Calculated properties

When a C atom (in C10H29N4Ta; bonded to 3 H and C; one of 3 alike) of reacted Ta(NtBu)(NMe2)3 (turned into C10H29N4Ta (with H2 from the slab, on O)) on low-cristobalite SiO2 (101) facet terminated by single silanols at 4.9/nm² (coverage 0.61 per nm²) is calculated with r2SCAN ΔSCF on r2SCAN+rVV10 geometries (remark: not checked against measurements; other products may be lower), the core-level C 1s binding-energy shift (relative to C bonded to 3 H and C in gaseous Ta(NtBu)(NMe2)3) is 0.65 eV, the initial-state part of the C 1s shift (relative to C bonded to 3 H and C in gaseous Ta(NtBu)(NMe2)3) is 1.13 eV and the final-state (screening) part of the C 1s shift (relative to C bonded to 3 H and C in gaseous Ta(NtBu)(NMe2)3) is -0.48 eV.
We ran optB88-vdW//rev-vdW-DF2 on Al(CH3O)/Al3Ta(110) (Al-terminated) (remark: the same calculation in rev-vdW-DF2 missed its lab check) and found that its formation energy referenced to solid Al and gas-phase CH4, H2O and H2 is -0.04 eV.
We ran ωB97X-D3(BJ) on gaseous HfCl3(OSiH3)⁻ (doublet, anion of: trichloro(siloxo)hafnium) and found that its length of the shortest bond between central Hf and ligand Cl is 2.433 Å, its max. central atom-ligand distance d(Hf-Cl) is 2.439 Å, its Hf–O distance is 1.984 Å, its smallest angle subtended at hafnium by two bonded chlorine atoms is 95 degrees, its largest chlorine–hafnium–chlorine bond angle is 147 degrees and its smallest Cl–Hf–O valence angle is 93 degrees.
When ferroelectric orthorhombic (Pca2_1) HfO2 with 3.12% uncompensated oxygen vacancies (per O site) (clamped to the polar phase's (111) plane at -2% biaxial strain, in its own lowest orientation, Hf32O62 cell) is calculated with HSE06 on r2SCAN+rVV10 geometries (remark: not checked against measurements), the calculated E_gap (counting any defect levels) is 2.27 eV.
When Ba3Al2Sn2 (space group Immm) (r2SCAN structure, axes a < b < c) is calculated with hybrid DFT (HSE06), the average Fermi velocity is 4.54 ×10⁵ m/s.
When HfCl4 adsorbed on amorphous Si2N2O with 1.7 NH2, 3.4 OH and 3.4 NH per nm² (coverage 0.85 per nm², intact) is calculated with rev-vdW-DF2//r2SCAN+rVV10 (remark: not checked against measurements; one small patch, and a learned potential made the glass; the surface is metastable, as it has a lower form), the E_ads (negative for stable adsorption) is -1.51 eV.
When C on As's site in CuAu-I ordered InGaAs2 (space group P-4m2) (In and Ga in alternate (001) planes (the real alloy is mostly random), charge -1, atom: In with 1 C at 2.26 Å and 3 As at 2.66 to 2.69 Å, 2.3 Å from the defect) is calculated with PBEsol ΔSCF on r2SCAN geometries (remark: such values missed their lab check, which had only other elements; one k-point can split like atoms by about 0.3 eV), the change in indium 3d binding energy from its perfect-crystal value is -0.28 eV.
We ran harmonic transition-state theory on r2SCAN+rVV10//rev-vdW-DF2 on the reaction Ru(CH3C(O)CHC(CH2)O)* → Ru* + CH3C(O)CHC(CH2)O* on Ru(10-15) (remark: the same calculation in rev-vdW-DF2 missed its lab check on barriers; no saddle, and the path may rise further) and found that its log10 of the forward rate constant in s⁻¹ at 200 °C is 1.8, its log10 of the forward rate constant in s⁻¹ at 300 °C is 3.8, its log10 of the forward rate constant in s⁻¹ at 400 °C is 5.2 and its base-10 logarithm of the per-site reverse rate constant in s⁻¹ at 300 °C and unit coverages is 6.0.
When O-deficient site (V_O) with added N close to the a-Al2O3/a-InGaZnO4 interface (1.6 Å into the amorphous InGaZnO4 from interface 2) is calculated with TASK (remark: one site in one model; a metastable level in HSE06; the glass itself may hold the carrier; the same calculation in HSE06 missed its lab check), the (+1/0) charge transition level above the a-InGaZnO4 VBM is 0.42 eV and the (0/-1) charge transition level above the a-InGaZnO4 VBM is 0.81 eV.
We ran binary-encounter-Bethe (BEB) theory on Hartree-Fock orbitals with an ωB97M-V threshold on gaseous Ge(OMe) (name: methoxogermanium) (remark: not checked against measurements) and found that its peak total electron-impact ionisation cross-section is 8.08 Å² and its incident electron energy at maximum ionization cross section is 68 eV.
We ran B3LYP-D4/C-PCM on the second transition state in the aqueous cleavage of the Si-Si bond of Si(OH)-Si under the dimer of a nine-atom cage cut from Si(100) and capped with H (a cluster model of silicon) by HF (3 further explicit waters, etchant at 1 mol/L, associative path; at this point: Si-Si breaks) and found that its internuclear distance of the scissile Si–Si bond to the leaving group is 3.477 Å and its abs(ν_imag) is 78 cm^-1.
When CH3N adsorbed on Si-terminated TaSi2(10-12) is calculated with optB88-vdW//rev-vdW-DF2 (remark: the same calculation in rev-vdW-DF2 missed its lab check), the formation energy referenced to gas-phase CH4, NH3 and H2 is -0.36 eV.